According to ωB97M-V/C-PCM//B3LYP-D4, the aqueous cleavage of the Si-O bond of Si(OSiH3)2(CH3)-OSiH3 (a cluster model of a low-k organosilicate) by NH2OH (by its O) (3 further explicit waters, etchant at 1 mol/L, associative path) (remark: this method missed its lab check; the change with temperature is unreliable) has a log10 of the per-bond transition state theory rate in s⁻¹ at 80 °C in 1 M etchant of -3.8.

At the optB88-vdW//rev-vdW-DF2 level, the fragmentation of Ir(211)-bound BH2OC(CF3)(CHC(CF3)(O)) into BH2 and hexafluoroacetylacetonate (hfac) adsorbates (hfac: hexafluoroacetylacetonate) (remark: the same calculation in rev-vdW-DF2 missed its lab check; a lower path, on which other bonds change too, may exist; the barrier may be far too high, as the path may not begin at the reactant's lowest pose; further bonds break past the saddle) shows an apparent activation energy relative to the gas-phase reactant of -1.84 eV.

According to r2SCAN with half a core hole, an O atom (neighbours Zn at 1.98 Å (which has 3 O), In at 2.08 Å (6 O), In at 2.16 Å (6 O); 3.37 Å from the defect) at an O vacancy (charge 0; the missing O was bonded to 1 In and 2 Zn; nearest metals In at 1.8 Å, Zn at 1.8 Å, Zn at 2.2 Å, Zn at 2.8 Å and In at 3.4 Å) in amorphous 1:1:2 indium-gallium-zinc oxide (broadening width 1 eV, energies corrected to reproduce the experimental peak in ZnO) (remark: not checked against measurements; a learned potential made the glass) has an absolute height of the 1st of 4 peaks in the oxygen K-edge absorption spectrum of 1.00 Mb, a cross section at the 2nd of 4 maxima in the O K-edge NEXAFS of 0.95 Mb, an O K-edge absorption cross section at the 3rd of 4 peaks of 0.69 Mb and a σ_abs at the 4th of 4 O K-edge maxima of 0.48 Mb.

According to r²SCAN, orthorhombic antipolar HfO2 (space group No. 61, Pbca) containing magnesium on 3.12% of its cation sites and charge-balancing oxygen vacancies on 1.56% of its O sites (0% biaxial strain relative to the polar phase's (111) plane, lowest-energy orientation for this phase, one Hf31MgO63 SQS cell) (remark: not checked against measurements) has an energy relative to the polar o-phase (Pca2_1) film of -11.4 meV per formula unit.

According to ωB97X-D3(BJ), gaseous MoI5⁺ (triplet, rearranged, cation of: molybdenum pentaiodide) (remark: a ground state's spin is unsure) has a ZPE of 0.109 eV, a lowest harmonic vibrational frequency of 24 1/cm and a highest harmonic vibrational frequency of 326 1/cm.

At the harmonic transition-state theory on RPBE//rev-vdW-DF2 level, the reaction CH2CN* → CHCN* + H* on Co(0001) shows a 200 °C forward rate constant, log10(k/s⁻¹) of 4.0, a 300 °C forward rate constant, log10(k/s⁻¹) of 5.6, a 400 °C forward rate constant, log10(k/s⁻¹) of 6.7 and a log10 of the reverse rate constant in s⁻¹ at 300 °C, per site at unit coverages of 7.3.

At the ωB97M-V/SMD//B3LYP-D4 with 12 explicit outer waters level, the reaction [Hg(H2O)6]²⁺ + C2O4²⁻ ⇌ [Hg(C2O4)(H2O)3] + 3 H2O in aqueous solution (ligand, in any protonation state: oxalate) (remark: this method missed its lab check; the method's mean absolute error on like measurements is 1.8 log units) shows a lg K for complex formation at 25 °C of 6.6 and a ΔG° of reaction at 25 °C of -37.8 kJ/mol.

At the r2SCAN+rVV10 with HSE06 band edges level, Br incorporated on the Se sublattice in orthorhombic germanium(II) selenide (remark: this method missed its lab check) shows a (+/-) level relative to the valence band maximum of 1.23 eV and a (+/-) level's depth below the conduction band minimum of 0.12 eV.

At the harmonic transition-state theory on RPBE//rev-vdW-DF2 level, the reaction cyclo[C(CHC)CCCHCH]* → cyclo[CCCCHCH]* + CHC* on Al-terminated RuAl(100) shows a 200 °C forward rate constant, log10(k/s⁻¹) of -4.5, a 300 °C forward rate constant, log10(k/s⁻¹) of -1.5, a 400 °C forward rate constant, log10(k/s⁻¹) of 0.7 and a log10 of the reverse rate constant in s⁻¹ at 300 °C, per site at unit coverages of 6.2.

According to r²SCAN, a Ga atom (bonded to 4 O at 1.85 to 1.89 Å) in amorphous 2:1:1 indium-gallium-zinc oxide (quenched sample no. 3, free of defects) (remark: such values missed their lab check; a learned potential made the glass) has a nuclear quadrupole coupling constant C_Q of ⁷¹Ga of -8.4 MHz and an EFG tensor asymmetry of 0.18.

According to transition-state theory on r2SCAN+rVV10, the reaction MoCl5 → MoCl4* + Cl* at a full inhibitor layer of trichloro(propyl)silane (bound by Si(nPr)Cl3 → SiC3H7* + 3 Cl*; 2.0 per nm²), less one molecule per cell, on pristine Mo(110) (A = 1.54 nm², P = 10 Pa) (remark: not checked against measurements; an unconfirmed saddle; the inhibitors move aside, over an unknown barrier; the reference layer relaxed to a lower form; with estimated vibrations) has a log10 of the prefactor of the reaction from the adsorbed state in s⁻¹ at 400 °C of 13.2 and a lg(k/s⁻¹) for the reaction starting from the adsorbed state, 400 °C of 9.9.

At the PBEsol ΔSCF on r2SCAN geometries level, a complex of C incorporated on the As sublattice and the H interstitial in CuAu-I ordered In0.5Ga0.5As in P-4m2, tetragonal (In and Ga in alternate (001) planes (the real alloy is mostly random), charge 0, atom: C with 1 H at 1.11 Å, 1 Ga at 2.00 Å and 2 In at 2.22 to 2.23 Å, part of the defect) (remark: such values missed their lab check; one k-point can split like atoms by about 0.3 eV) shows a C 1s core-level shift with respect to C_As in the -1 charge state of 0.03 eV.